DFT results

| compound | case | method | remark | result |
|---|---|---|---|---|
| ferroelectric orthorhombic hafnium oxide | complex of strontium incorporated on the hafnium sublattice and silicon incorporated on the hafnium sublattice, charge -2, C1 symmetry, local vibrational mode: the 3rd highest of 3, mainly a stretch of O-Si | RPBE at r²SCAN's lattice | its lab check passed, but had no case like this; may lie within the host's longitudinal optical band | harmonic frequency 795 1/cm |
| C₆H₆* → CHCHCHCHCHCH* on the (100) facet of Ir | - | harmonic transition-state theory on rev-vdW-DF2 | this method missed its lab check on barriers | log10 of the forward rate coefficient in s⁻¹ at 200 °C -2.9; log10 of the forward rate coefficient in s⁻¹ at 300 °C -0.2; log10 of the forward rate coefficient in s⁻¹ at 400 °C 1.7; decadic logarithm of the backward rate coefficient in s⁻¹ at 300 °C 2.0; log10 of the reaction probability per gas-surface collision at 300 °C 0.0 |